Simulation summary

crystal  case  method  remark  net growth per cycle (GPC) of Ir at 100 °C [atoms/nm²]
thermal ALD of Ir on Ir(111) from Ir(MeCp)(chd), then chd  doses: 10 Pa for 2 s then 100 Pa for 10 s, with 5 s purges, chd: 1,3-cyclohexadiene  a mean-field microkinetic model on optB88-vdW//rev-vdW-DF2 (worse than guessing on published processes)  this model missed its lab check; the model has no sink for the precursor's carbon, so any that stays limits growth; no growth of Ir, with solid C favoured; that may be false, as this functional puts deposition too far uphill; not yet steady  0.00